Computed values

Crystal, Symmetry, System, Method, Remark, Result, measured
bare bixbyite Y2O3(111), -, "ligand transfer O* + Hacnac → O-H* + acnac* (acnac = 4-iminopent-2-en-2-olate), which hands acnac to a top Y atom (originally bonded to 5 O), 1.94 nm² cell", rev-vdW-DF2//r²SCAN+rVV10, not checked against measurements, "adsorption energy E_ads prior to reaction, with negative values for exothermic adsorption -1.66 eV", -
charge-compensated Ba-doped tetragonal Hf0.5Zr0.5O2 (P42/nmc) with Ba on 3.12% of cation sites and vacancies on 1.56% of O sites, -, "ε_xx = ε_yy = +2% referred to the polar phase's (001) plane, this phase's own lowest-energy orientation, one SQS realization, Zr16Hf15BaO63", LDA, "the same calculation in r2SCAN+rVV10 missed its lab check; the tetragonal cell is distorted, and is tetragonal only on average", film energy relative to the polar orthorhombic phase (Pca2_1) film 55.6 meV per formula unit, -
diamond (C), -, "Hg_C defect, charge 0, S = 1, approximately C2v symmetry", PBEsol on HSE06 geometries, -, total carbon spin population 1.71 electrons; total mercury spin population 0.29 electrons, -
O-site F dopant in a-InGaZnO4 (3 K/ps quench), -, "Ga–O bond distances of 1.89, 1.89 and 1.92 Å at this oxygen site before the defect is introduced", HSE06, a learned potential made the glass; not checked against measurements; one site in one model; one of its charges may have a lower form; includes a lasting rearrangement of the glass, transition level (+/−) below E_c -0.79 eV, -
Co, "Fm-3m, cubic", "(111) facet, unreconstructed surface", LDA on rescaled PBEsol geometries, not checked against measurements, specific surface energy 2.68 J/m², "Co (Fm-3m): mean surface energy = 1.95 J/m² (solid-vapour, near melting point)"
A-type La2O3, -, "Si_La-V_La, charge -1, spin 1/2, about C1 symmetry, nucleus: La with 7 O at 2.36 to 2.88 Å, 4.56 Å from the atom with the most spin", PBEsol on HSE06 geometries, this charge is never the stable one, local spin population from Voronoi analysis 0.007 electrons, -
the aqueous cleavage of the Si-N bond of Si(OH)3-NHSiH3 (a cluster model of silicon nitride) by HF2⁻, -, "6 further explicit waters, etchant at 1 mol/L, an alternative to the lowest path found, associative path", LC-ωPBE-D3(BJ)/SMD//B3LYP-D4, this method missed its lab check; ωB97M-V's Si-N barriers are far below those from measured etch rates, Gibbs energy of activation at 25 °C taken as the largest increase from the reactants or any preceding minimum 59.6 kJ/mol, -
gaseous Bi(SiH3)3, -, name: tris(silyl)bismuth, binary-encounter-Bethe (BEB) theory on G0W0 levels//ωB97X-D3(BJ), not checked against measurements, total ionization cross section at an incident electron energy of 70 eV 19.6 Å²; total ionization cross section at an incident electron energy of 100 eV 17.8 Å²; total ionization cross section at an incident electron energy of 200 eV 12.7 Å²; total ionization cross section at an incident electron energy of 500 eV 6.91 Å²; total ionization cross section at an incident electron energy of 1000 eV 4.05 Å², -
amorphous In-Ga-Zn oxide (In:Ga:Zn = 2:1:3), -, defect-free, LAK on r²SCAN geometries, such values missed their lab check; a learned potential made the glass, "mean size of the quadrupole coupling C_Q of ⁶⁷Zn, highest of 7 quenched samples 23.5 MHz; 1σ sample-to-sample spread in the mean absolute ⁶⁷Zn quadrupolar coupling constant C_Q across 7 quenched samples 1.6 MHz; gallium-71 mean absolute C_Q (average of 7 quenched samples) 15.1 MHz; mean size of the quadrupole coupling C_Q of ⁷¹Ga, lowest of 7 quenched samples 13.6 MHz; gallium-71 mean absolute C_Q (max of 7 quenched samples) 16.8 MHz; 1σ variation of the mean ⁷¹Ga C_Q magnitude across 7 quenched samples 1.1 MHz", -
bare rutile GeO2(110), -, "ordered monolayer of the sulfonic acid C18H38O3S (R-SO3H → RSO3* + H*, R = octadecyl, H* on a surface anion), packing density 4.2 molecules/nm², 3 per supercell", rev-vdW-DF2, "this kind of calculation missed its lab check; sensitive to the slab's thickness; not every molecule is bonded to the surface; protons moved, so the layer isn't quite the equation's product", "height of the monolayer's topmost atom above that of the uncoated surface, excluding hydrogen atoms 19.6 Å", -
"Ru(0001), with a quarter layer of O in hcp hollows (2×2)", -, "C atom (in CH3Zn; bonded to 3 H and Zn) of reacted ZnMe2 (split into CH3Zn (on Ru) and CH3 (on Ru)), coverage 0.99 per nm²", RPBE ΔSCF on r²SCAN+rVV10 geometries, "its lab check passed, but had no case like this; other products may be lower", "E_B(C 1s) (E_F = 0, calibrated to one experimental line) 282.99 eV", -
[RuI2(H2O)4]⁺ dissolved in water, -, "octahedral, S = 1/2", ωB97M-V/SMD//B3LYP-D4 with no outer waters, -, minimum ruthenium–iodine Wiberg bond index 0.49; highest ruthenium–iodine Wiberg bond order 0.50; Wiberg bond order between Ru and coordinated water 0.40, -
arsenic on the indium site near the HfO2/InAs(001) interface (In-terminated InAs), -, "interface 2: lower cation-terminated InAs(001) against HfO2, depth in InAs: 0.9 Å, nearest neighbors of site: 2 As + 2 O", HSE06, one site in one model; one charge is only metastable; this method missed its lab check; includes rebonding, mass-weighted distortion ΔQ (+1/0) 14.7 amu^½ Å, -
amorphous Ga-Zn oxide (Ga:Zn = 5:1), -, "O atom (bonded to 2 Ga and 1 Zn; 2.32 Å from the defect) at interstitial H (charge -1; as a hydroxyl; nearest metals Ga at 2.4 Å, Ga at 2.5 Å, Zn at 2.8 Å, Ga at 2.9 Å and Ga at 3.0 Å)", r²SCAN, such values missed their lab check; a learned potential made the glass; metals trap two of the electrons; includes a lasting rearrangement of the glass, C_Q (e²qQ/h) of ¹⁷O 4.55 MHz; EFG tensor asymmetry 0.10, -
amorphous Si3N4 with 4.3 NH2 and 4.3 NH per nm², -, "gain peak (mostly the antisymmetric N-H stretch of weakly hydrogen-bonded NH2 bonded to Hf and Si) in the infrared difference spectrum (after less before, reacting groups only, field normal to the surface, 20 cm-1 line width) of the step N-H* + HfCl4 → N-HfCl3* + HCl, 1.2 nm² cell", r²SCAN+rVV10, "not checked against measurements; one small patch, and a learned potential made the glass; the product may have lower forms", "IR intensity increase ΔI per cell, as one line of the same peak height 7.3 km/mol", -
baddeleyite (ZrO2), -, "Fe_i defect, charge +3, 3 unpaired electrons, no free-carrier scattering, 1×10²⁰ defects/cm³, axes a < b < c", r²SCAN + T-matrix and Boltzmann transport, this method missed its lab check on dopants that give free carriers; the defect's scattering is probably a little low; leaves out scattering by the defect's spin or reorientation; the host's anharmonic force constants fit less well than usual, "lattice thermal conductivity along the a axis at room temperature 8.65 W/m·K; κ_L along b at room temperature 9.84 W/m·K; κ_ph (⊥ ab, T = 300 K) 7.68 W/m·K", -
NiSi, "Pnma, orthorhombic", "molybdenum atoms randomly occupying nickel lattice sites, 6.2 defects per 100 lattice sites, i.e. 12% of the Ni sublattice, static lattice, directionally averaged", PBEsol + Kubo-Greenwood, "a cell changed shape, which a film might not allow", residual resistivity ρ_0 160 micro-ohm cm; ρ_res/c (c = defect concentration) 26 μΩ cm per % of sites, -
Ta2AlC, "P6_3/mmc, hexagonal", "bismuth diffusing by the vacancy mechanism, on the Al sublattice, in a pair with one Al vacancy", r²SCAN, not checked against measurements; activation energies built on it missed their lab check, "migration barrier within the (001) plane 0.69 eV; maximum saddle-point energy of the dopant-moving jumps, with the lowest dopant–vacancy pair as zero 0.43 eV", -
oxidation of the Si-Si bond in the silicon cluster model SiF3-SiH2F by H2O2 in aqueous solution, -, "reactants plus 3 explicit H2O, etchant conc. 1 M, multistep oxidative route", PBE0-D3(BJ)/SMD//B3LYP-D4, this method missed its lab check; the change with temperature is unreliable, log10(k_Eyring/s⁻¹) per bond at 80 °C with 1 mol/L etchant 7.3, -
CH3OH* dissociation to CH2OH* + H* on N(CH3)2/Mo(321) with 3.6 N(CH3)2 species/nm², -, supercell area of 1.11 nm², rev-vdW-DF2, -, "carbon-hydrogen distance in the activated complex (bond being broken) 1.53 Å; absolute value of the transition-state imaginary frequency, frozen slab 851 cm-1; transition-state net Bader charge of the adsorbate -0.49 e; ZPE correction to the forward barrier -0.16 eV", -
α-Al2O3, -, "Ca_Al defect, charge 0, spin 1/2, about C1 symmetry, nucleus: Ca with 6 O at 2.08 to 2.31 Å, part of the defect, 2.15 Å from the atom with the most spin", PBEsol on HSE06 geometries, the isotropic part lacks core polarization, isotropic ⁴³Ca hyperfine coupling a -4.57 MHz; anisotropic ⁴³Ca hyperfine constant b (A∥ = a + 2b) -4.44 MHz, -
substitutional Ni on the Al sublattice at the Σ3 (112)/[1-10] STGB in L1_2 Al3Sc, -, "Al substitutional site, 0.3 Å off the boundary plane, 1 solute/1.64 nm²", r²SCAN, not checked against measurements, E_seg vs. substitutional solute in bulk Al3Sc (E_seg < 0: segregation favored) 0.00 eV, -
InP, F-43m, "cleavage through a sheet of interstitial H in the (110) plane, 2.03 H per nm² or 1 per 2 primitive cells of the plane, neutral cell, cut between atomic planes 2.09 Å apart, with In and P outermost on both sides", r²SCAN, on a k-mesh that may miss the band edges, theoretical bandgap at a rigid opening displacement of 2.2 Å 0.00 eV, -
"AlI(ads) on (Al,Ir)-terminated IrAl(110) with Cl preadsorbed at 7.8 nm⁻²", -, supercell area of 1.02 nm², rev-vdW-DF2, "the layer rearranges into a higher form than its reference, and a lower one may exist", nearest-neighbour Al_ads–Ir_surf distance 2.47 Å; internal Al-I bond length of the adsorbate 2.53 Å, -
Nb4N3, I4/mmm, "Hf on Nb's site, the lowest of the inequivalent sites", RPBE on r²SCAN geometries, not checked against measurements, solution energy of Hf relative to bulk Hf and bulk Nb -0.99 eV, -
amorphous SiO2 with 4.1 Si-CH3 per nm², -, "recoil ejection of Si(CH3) from the surface, kick along the outward normal to the group Si(CH3) as a whole, which has 3 Si-O bonds to the surface and whose Si lies 2.25 Å below the highest atom, 1.45 nm² cell at 0 K, one trajectory after a recoil of 30.63 eV, the departing fragment being the kicked atoms with any ligands that hung on them, less any that have broken away", r²SCAN molecular dynamics, a learned potential made the glass, retarding force on the leaving fragment at 4.61 fs 6.20 eV/Å; retarding force on the leaving fragment at 9.22 fs 8.51 eV/Å; retarding force on the leaving fragment at 13.86 fs 9.13 eV/Å; retarding force on the leaving fragment at 19.49 fs 8.11 eV/Å; retarding force on the leaving fragment at 25.76 fs 7.64 eV/Å; retarding force on the leaving fragment at 33.51 fs 7.50 eV/Å, -
atomic Cl adlayer on Rh(100), -, supercell area of 1.16 nm², rev-vdW-DF2, at best metastable in rev-vdW-DF2; lies above a mixture of thinner and denser layers in rev-vdW-DF2, "work function at a coverage of 12.0 per nm² 5.69 eV; adsorbate Bader charge, averaged over the adlayer, at 12.0 adsorbates/nm² -0.28 e", -
reaction Ir(EtCp)(chd)* → Ir(chd)* + (EtCp)* on Ir(211) precovered with 1.6 (EtCp) per nm², -, "1.82 nm² cell, chd: 1,3-cyclohexadiene", RPBE//rev-vdW-DF2, "the barrier may be far too high, as the path may not begin at the reactant's lowest pose", transition-state energy relative to the gas-phase reactant 2.13 eV, -
initially unpassivated palladium (100) surface with chlorine adsorbed to an areal density of 13.2 atoms/nm², -, "reaction HCl(g) → Cl(surface) + 1/2 H2(g), 1.21 nm² supercell", r²SCAN+rVV10, "this method missed its lab check; a rebuilt layer, which a real surface needn't reach; its electronic state is in doubt; r2SCAN+rVV10's magnetism here may be an artefact", mean energy of reaction for building up this coverage from zero -0.52 eV, -
isolated Ni(ads) at step B (triangular microfacet) of Ag(111), -, -, GGA-PBEsol, the same calculation in r2SCAN+rVV10 missed its lab check on metal adatoms, "atomic adsorption energy at the ascending step edge, relative to the free atom (negative if bound) -3.894 eV", -
ordered Mg0.5Zn0.5Se, "P-4m2, tetragonal", "Bi_Mg defect, alloy with ordered site occupancies", r²SCAN+rVV10 with HSE06 band edges + a polaron self-interaction correction, such peaks were too low in GaN, vertical emission energy for radiative hole capture by the 0 state 1.31 eV, -
cyclo[CH2CH2CH2CH2CH2] adsorbed on Si-terminated HfSi(210) (axes b < c < a), -, -, detailed balance with unit sticking on optB88-vdW//rev-vdW-DF2, the same calculation in rev-vdW-DF2 missed its lab check on binding energies, log10 of the desorption rate constant in s⁻¹ at 200 °C 10.1; log10 of the desorption rate constant in s⁻¹ at 300 °C 11.2; log10 of the desorption rate constant in s⁻¹ at 400 °C 11.9, -